r2SCAN+rVV10 gives C26H28CoN4O12 (space group P-1, No. 2) a density-of-states mass of conduction electrons of 11 mₑ, an effective DOS Nc (T = 300 K) of 9.7e+20 cm^-3, a separation between the lowest conduction band and the next one of the same spin of 0.00 eV, a separation between the spin-up and spin-down conduction band minima of 0.03 eV, a density of states effective mass of holes of 10 mₑ and a valence band effective density of states Nv at 300 K of 8.4e+20 cm^-3. DFT (r2SCAN) predicts that SrAg5Ge2 (space group Immm, No. 71) has a dNN(Ag–Ge) of 2.56 Å and a dNN(Sr–Ge) of 3.24 Å. r2SCAN+rVV10 gives Sn2(OH)2Cl6·5H2O (space group C2/c, No. 15) a H 1s PDOS per atom integrated over occupied states of 0.4, a normalized first moment of the occupied H 1s projected density of states about the VBM of -6.69 eV, a Cl 3p PDOS per atom integrated over occupied states of 5.5 and a normalized first moment of the occupied Cl 3p projected density of states about the VBM of -0.91 eV. DFT (r2SCAN) gives Sn6SiO8 (space group F-43m, No. 216) a shear modulus G of 21.8 GPa, an elastic modulus of 55.9 GPa, a Poisson's ratio of 0.28, a ρ of 5.19 g/cm³, a K of 42.4 GPa and a Ranganathan–Ostoja-Starzewski anisotropy index of 0.62.